DFT results

Ru substituting for Sc at the coincidence interface of Al3Sc(111) with N-terminated TiN(111), most stable site, one solute atom per 0.87 nm², matched at 1:4 surface cells, rotated by 0°, TiN strained by -3.4% and -3.4% / DFT (r2SCAN) (remark: an idealized interface, with no sites tried inside the TiN) / nearest Al neighbor distance of the Ru solute 2.51 Å / atoms-in-molecules (AIM) charge of the Ru solute atom -2.69 e / V_Voronoi of the Ru solute 15.8 Å3